La<sub>16</sub>ZnPdIn<sub>14</sub>O<sub>48</sub> (P-1, #2)
functional: r2SCANh
net spin moment: 0.00 μ_B/atom

intermetallic Ca<sub>4</sub>Ni<sub>3</sub>Rh<sub>3</sub>Ga<sub>2</sub> (R-3m, #166)
functional: r²SCAN
net spin moment: 0.00 μ_B/atom

magnesium oxide Mg<sub>26</sub>O<sub>25</sub> (Pmmm, #47)
functional: r²SCAN
net spin moment: 0.00 μ_B/atom

Na2AgAs (Pnma)
functional: r2SCAN+rVV10
net spin moment: 0.00 μ_B/atom

intermetallic Li<sub>2</sub>Co<sub>12</sub>Ni<sub>7</sub> (P3m1, #156)
functional: r²SCAN
remark: the magnetic order is undecided
net spin moment: 1.25 μ_B/atom

mercury tungsten sulfide HgW<sub>2</sub>S<sub>4</sub> (P-3m1, #164)
functional: r²SCAN
net spin moment: 0.00 μ_B/atom

Sc2Te3 (Immm)
functional: r2SCAN+rVV10
net spin moment: 0.00 μ_B/atom

KSc<sub>8</sub>Ta<sub>4</sub>C<sub>8</sub>Cl<sub>8</sub> (R-3m, #166)
functional: r²SCAN
net spin moment: 0.00 μ_B/atom